Q: What does r2SCAN+D3(BJ) give for a neutral Y vacancy (next to 2 Ca and 10 Y) in CaY8 (I4/mmm, no. 139) (supercell of 27 atoms)?
A: The DOS within ~0.4 eV of EF is 1.572 states/eV per atom.

Q: What does DFT-HSE06 give for Ag2CuSnSe4 (I-42m, no. 121)?
A: The DOS within ~0.4 eV of EF is 0.431 states/eV per atom.

Task: estimate the DFT-HSE06 result for W3Sn (Pm-3n, no. 223).
Answer: DOS within ~0.4 eV of EF 0.408 states/eV per atom

Task: estimate the DFT-PBEsol result for a W atom occupying a Cr lattice site in CrFeAs (P-62m, no. 189) (1 in every 9 substituted) (remark: not the ground state).
Answer: DOS within ~0.4 eV of EF 1.032 states/eV per atom, spin polarisation near the Fermi level 19.66 %, M_tot per cell 14.15 μ_B and maximum spin magnetic moment on a single atom 1.989 μ_B

Task: estimate the rMS-RPBEl result for WMoSiGe3 (Cm, no. 8).
Answer: DOS within ~0.4 eV of EF 0.200 states/eV per atom

Q: What does HSE06+D3(BJ) give for BiSb2Te4 (R-3m) (remark: doubtful)?
A: The DOS within ~0.4 eV of EF is 0.416 states/eV per atom.

Q: What does DFT-r2SCAN give for W substituting for Mn in MnAl12 (Im-3) (1 in 4)?
A: The DOS within ~0.4 eV of EF is 0.282 states/eV per atom.

Task: estimate the DFT-HSE06 result for a neutral P-on-Co antisite in SrCo2GeP (I4mm) (25-atom cell).
Answer: DOS within ~0.4 eV of EF 0.303 states/eV per atom

Task: estimate the DFT-HSE06 result for a Se atom occupying a S lattice site in CoAsS (cobalt arsenic sulfide) (Pmn2_1, no. 31) (1 in every 8 substituted).
Answer: DOS within ~0.4 eV of EF 0.010 states/eV per atom

Task: estimate the DFT-r2SCAN result for Ba3CaRu2O8Cl (C2/m) (close pair).
Answer: DOS within ~0.4 eV of EF 0.548 states/eV per atom

Q: What does SCAN give for Ti2AlC MAX phase (P6_3/mmc, no. 194)?
A: The DOS within ~0.4 eV of EF is 0.362 states/eV per atom.

Task: estimate the DFT-r2SCAN result for a W atom occupying a Nb lattice site (15-fold site) in Nb6Zn7 (R-3m, no. 166) (1 in every 24 substituted).
Answer: DOS within ~0.4 eV of EF 0.583 states/eV per atom